Simulation summary

(1 0 0) tetragonal BaMnRhP2 surface [I-4m2], 7.8 Å slab by WC => calculated VBM–CBM gap 0.00 eV